DFT results

| Formula | System | Method | Remark | Transition-state energy relative to the separated reactants [eV] | Activation barrier from the adsorbed state [eV] | ΔE_TS, inhibited minus uninhibited surface, each at its best site [eV] |
|---|---|---|---|---|---|---|
| hydroxylated monoclinic HfO₂(-111) surface with 2.3 terminal and 2.3 bridging OH groups per nm² | reaction Hf(NMe2)4 → Hf(NMe2)3* + NMe2* (Hf(NMe2)4 = tetrakis(dimethylamido)hafnium) at a full inhibitor layer of aniline (bound by aniline + OH* → C6H6N* + H2O; 4.6 per nm²), 1.31 nm² cell | HSE06-D3(BJ)//r2SCAN+rVV10 | not checked against measurements; from a constrained structure, not a true saddle; the inhibitors move aside, over an unknown barrier | 11.69 | 12.38 | 14.04 |